tetragonal barium bismuth oxide (Ba₃Bi₂O₇) (space group I4/mmm), +3% (001) biaxial strain / HSE06 / density of electronic states g(E) within roughly 0.4 eV on either side of the Fermi level: 0.118 states/eV per atom
orthorhombic intermetallic CoPt₃Ni₄ (space group Imm2), -1% (100) biaxial strain / HSE06 (remark: doubtful: the cells may be in different spin or electronic states, so their differences needn't come from the stated change) / density of electronic states g(E) within roughly 0.2 eV on either side of the Fermi level: 0.295 states/eV per atom / DOS spin polarization near EF: -39.05 % / maximum spin magnetic moment on a single atom: 2.375 μ_B
rhombohedral Ge₃ZnS₄ (space group R3̄m) / PBEsol / B0: 77 GPa
cubic PbCsBr₃ (space group Pm3̄m), uniaxial strain ε = -3% along [001] / PBEsol / CBM effective mass: 0.18 m_e
tetragonal intermetallic Hf₃NbFe₄ (space group P4/mmm) / PBEsol / B0: 194 GPa
rhombohedral magnesium aluminum oxide (Mg₃Al₂O₆) (space group R3m) / PBEsol / B0: 159 GPa
cubic beryllium mercury sulfide (BeHg₃S₄) (space group P4̄3m), under 0.5 GPa / PET-OMat-S (machine-learned potential) / average volume per atom: 22.9 Å3/atom
PbTe (space group P63/mmc), +2% uniaxial strain along [0001] / HSE06 / lowest photon energy hν with α ≥ 10 μm⁻¹: 1.942 eV / reflectance (589 nm): 53.54 % / index of refraction n for 589 nm light: 6.207 / imaginary refractive index (589 nm): 1.222 / index of refraction n for 193 nm light: 0.823 / imaginary refractive index (193 nm): 2.160; vs measured: unstrained PbTe (Fm-3m): refractive index = 5.5 (infrared)
trigonal Sn₂Se₃Te (space group P3m1) / PET-OMat-S (machine-learned potential) (remark: doubtful: it includes the strain energy of another functional's geometry) / ΔHf: -0.10 eV/atom
tetragonal FeSr₂AsO₆ (space group I4/m), ferromagnetic (101) planes stacked antiferromagnetically / PBEsol / total magnetic moment per atom: 0.00 μB per atom
monoclinic Zn₂Si₂P₃Bi (space group C2) / M05 / theoretical band gap Eg: 2.07 eV
zircon-type HfSiO₄, uniaxial strain ε = +0.75% along [110] / r²SCAN (remark: doubtful) / CBM effective mass: 2.52 m_e